Simulation summary

tetragonal BaAg2BiAs (barium silver bismuth arsenide) (P4/nmm) | r2SCAN meta-GGA | heat of formation -0.5 eV atom⁻¹
Pb3SnSe4 (Cmmm) | DFT-LDA | heat of formation -0.5 eV atom⁻¹
tetragonal Hg2Zn3S4Se (I-4m2) | r2SCAN meta-GGA | heat of formation -0.6 eV atom⁻¹
Pt5Cu7 (Cmmm) | HSE06 hybrid DFT (remark: doubtful: it includes the strain energy of another functional's geometry) | heat of formation -0.1 eV atom⁻¹
orthorhombic sodium tin tribromide (Cmc21) | r²SCAN+rVV10 | heat of formation -1.4 eV atom⁻¹
HfZrIr2Sn2 (Pmn21) | MS-PBEl (remark: doubtful: it includes the strain energy of another functional's geometry) | heat of formation -0.6 eV atom⁻¹
orthorhombic Cu2SiS3 (Cmc21) | HSE06 hybrid DFT | heat of formation -0.6 eV atom⁻¹
triclinic La4BiAs2Te (P-1) | GAM (remark: doubtful: it includes the strain energy of another functional's geometry) | heat of formation -1.0 eV atom⁻¹
tetragonal MgLi2SiSe4 (I-42m) | DFT (PBEsol) | heat of formation -1.0 eV atom⁻¹
tetragonal Hf-Fe-Pd compound Hf5Fe4Pd (P4/mmm) | DFT (PBEsol) | heat of formation -0.4 eV atom⁻¹
rhombohedral Cs4BeAsP (R3m) | DFT-LDA | heat of formation -0.4 eV atom⁻¹
orthorhombic Ca-Ni-Zn compound Ca2Ni2Zn (Immm) | PET-OMat-S (machine-learned potential) | heat of formation -0.3 eV atom⁻¹
Cs2HfCl4Br2 (C2/m) | DFT (PBEsol) | heat of formation -2.0 eV atom⁻¹
Mg2STe (R3m) | PBEsol+SOC (remark: doubtful: it includes the strain energy of another functional's geometry) | heat of formation -1.1 eV atom⁻¹
Hf9Ta2NbO3 (P-3m1) | r2SCAN meta-GGA | heat of formation -1.1 eV atom⁻¹
rhombohedral BiGaSnTe (bismuth gallium tin telluride) (R3m), two-dimensional structure, number of layers: 1 | r²SCAN+D3(BJ) | heat of formation -0.1 eV atom⁻¹
monoclinic Zr4Pd3PtGe4 (zirconium palladium platinum germanide) (Pm) | WC (remark: doubtful: it includes the strain energy of another functional's geometry) | heat of formation -1.0 eV atom⁻¹
tetragonal indium orthovanadate (I41/a) | BEEF-vdW | heat of formation -2.0 eV atom⁻¹
Ge3Sn5 (Fmm2) | OFR2 (remark: doubtful: it includes the strain energy of another functional's geometry) | heat of formation 0.0 eV atom⁻¹
tetragonal Mn-Co-Ni compound Mn2Co3Ni3 (P4mm) | HSE06 hybrid DFT (remark: doubtful: the cell isn't fully relaxed) | heat of formation -0.2 eV atom⁻¹
cubic NiSbTe (P213) | SevenNet-0 (machine-learned potential) | heat of formation -0.3 eV atom⁻¹
monoclinic Mo2As2P (Cm) | PET-OMat-S (machine-learned potential) | heat of formation -0.3 eV atom⁻¹
orthorhombic Y-Zn-Ga compound YZn4Ga2 (Cmmm) | r2SCAN meta-GGA | heat of formation -0.3 eV atom⁻¹
monoclinic Zr2TiS4Se2 (Cm) | PET-OMat-S+D3(BJ) (machine-learned potential) | heat of formation -1.5 eV atom⁻¹